Q: What does rev-vdW-DF2 give for atomic C on the Ru/Si-terminated CsCl-type RuSi(110) surface (1.4 × 10¹⁴ C atoms/cm², lowest-energy position) (remark: this method missed its lab check on pure metals)?
A: The chemisorption energy of C for μ_C = E(CH4) − 2 E(H2) (gas-phase references, negative if exothermic) is 2.27 eV.

Q: What does ωB97M-V//r2SCAN+rVV10 give for AlMe2Cl adsorbed on InP(100)-(2×2), ending in P dimers with one H each (molecular adsorption, coverage 0.72 nm⁻²) (remark: not checked against measurements; at best metastable, as a reacted form is lower in r2SCAN+rVV10)?
A: The energy of adsorption from one-half of an isolated [(CH3)2AlCl]2 molecule is -0.75 eV.

Task: estimate the r2SCAN+rVV10 result for AlMe2Cl adsorbed on chlorinated rutile TiO2(110), with 2.6 terminal Cl and 2.6 bridging Cl per nm² (coverage 0.87 per nm², intact) (remark: not checked against measurements; depends on the slab's thickness; at best metastable, as a reacted form is lower in r2SCAN+rVV10).
Answer: energy of adsorption from one-half of an isolated [(CH3)2AlCl]2 molecule -0.98 eV

Q: What does r2SCAN+rVV10 on rescaled rev-vdW-DF2 geometries give for the B adatom on the Si-terminated TaSi2(10-12) surface (1.0 × 10¹⁴ B atoms/cm², lowest-energy position) (remark: the same calculation in rev-vdW-DF2 missed its lab check on pure metals)?
A: The E_ads(B) vs. BH3(g) − 3/2 H2(g) (exothermic if < 0) is -0.95 eV.

Q: What does RPBE-D3(0) on r2SCAN+rVV10 geometries give for one O2 molecule on free-standing graphene with a six-atom hole (one ring) whose 6 rim atoms are replaced by N (remark: r2SCAN+rVV10 missed its lab check on the few such cases measured)?
A: The energy of physisorption (negative if energetically favourable) is -0.116 eV.

Task: estimate the ωB97M-V//r2SCAN+rVV10 result for BH3 adsorbed on hydroxylated m-ZrO2(-111), 4.5 bridging OH nm⁻² (molecular adsorption, coverage 0.75 nm⁻²) (remark: not checked against measurements; a bond of the surface opens).
Answer: adsorption energy with respect to 1/2 B2H6(g) -1.21 eV

Q: What does r2SCAN+rVV10 give for AlMe3 adsorbed on 4H-SiC(000-1), with one H on each top C atom (molecular adsorption, coverage 1.02 nm⁻²) (remark: not checked against measurements)?
A: The ΔE_ads relative to ½ Al2(CH3)6(g) is 0.11 eV.

Q: What does BEEF-vdW on rescaled rev-vdW-DF2 geometries give for the P adatom on the mixed Al/Co-terminated CoAl(110) surface (1.5 × 10¹⁴ P atoms/cm², lowest-energy position) (remark: the same calculation in rev-vdW-DF2 missed its lab check on pure metals)?
A: The E_ads(P) vs. PH3(g) − 3/2 H2(g) (exothermic if < 0) is -1.38 eV.

Q: What does r2SCAN+rVV10 give for Al(CH3)3 adsorbed on the bare GaP(110) surface (molecular adsorption, coverage 0.80 nm⁻²) (remark: this method missed its lab check)?
A: The ΔE_ads relative to ½ Al2(CH3)6(g) is -0.86 eV.

Q: What does BEEF-vdW on rescaled rev-vdW-DF2 geometries give for atomic S on the Al-terminated θ-CuAl2(001) surface (1.4 × 10¹⁴ S atoms/cm², lowest-energy position) (remark: the same calculation in rev-vdW-DF2 missed its lab check on pure metals)?
A: The ΔE_ads for H2S(g) + * → S* + H2(g) (negative if exothermic) is -2.18 eV.

Task: estimate the RPBE-D3//r2SCAN+rVV10 result for AlCl3 on AlN(0001) with 75% of top Al sites capped by OH and 25% by H2O (molecular adsorption, coverage 1.00 nm⁻²) (remark: not checked against measurements; the slab has an unscreened polarization field; the surface is metastable, as it has a lower form; a bond of the surface opens).
Answer: adsorption energy with respect to 1/2 Al2Cl6(g) -1.72 eV

Q: What does rev-vdW-DF2 give for AlMe2Cl adsorbed on θ-TaN(0001), with a full layer of NH in the places of the next N (molecular adsorption, coverage 1.12 nm⁻²) (remark: not checked against measurements; an idealized termination)?
A: The energy of adsorption from one-half of an isolated [(CH3)2AlCl]2 molecule is -0.35 eV.

Q: What does HSE06-D3//r2SCAN+rVV10 give for AlMe2Cl adsorbed on fluorinated bixbyite Y2O3(111), with 3.1 bridging F per nm² (molecular adsorption, coverage 0.52 nm⁻²) (remark: not checked against measurements)?
A: The energy of adsorption from one-half of an isolated [(CH3)2AlCl]2 molecule is -2.49 eV.

Q: What does rev-vdW-DF2 give for AlCl3 on unpassivated C54-TiSi2(001) (molecular adsorption, coverage 0.64 nm⁻²) (remark: not checked against measurements; the thin slab distorts; the surface is metastable, as it has a lower form; at best metastable, as a reacted form is lower in r2SCAN+rVV10; a bond of the surface opens)?
A: The adsorption energy with respect to 1/2 Al2Cl6(g) is -2.21 eV.

Task: estimate the r2SCAN+rVV10 on rescaled rev-vdW-DF2 geometries result for atomic H on the ferromagnetic Ni(111) surface (2.1 H atoms/nm², most stable site) (remark: the same calculation in rev-vdW-DF2 missed its lab check on pure metals).
Answer: ΔE_ads for ½ H2(g) + * → H* (negative if exothermic) -0.59 eV

Q: What does HSE06-D3//r2SCAN+rVV10 give for AlMe3 adsorbed on fluorinated β-Ga2O3(010), with 2.9 terminal F and 8.7 bridging F per nm² (coverage 0.73 per nm², intact) (remark: not checked against measurements; partly dissociated, with a bond stretched by over 18%; the surface is metastable, as it has a lower form; at best metastable, as a reacted form is lower in r2SCAN+rVV10)?
A: The ΔE_ads relative to ½ Al2(CH3)6(g) is -1.52 eV.